First-principles data

NaBSe2 (Amm2) | PBE | bulk elastic modulus 21 GPa